We ran r2SCAN+rVV10 on the ligand transfer F* + SiCl4 → Cl* + SiFCl3, which hands Cl to a top Hf atom (originally bonded to 6 F) on HfF4(100) (1.52 nm² cell) and found that its d_Cl-Hf (new bond, product) is 2.30 Å.